Computed values

According to GGA-PBEsol, LiSrP (Pnma, orthorhombic) has a magnetic moment of 0.0 μ_B/atom.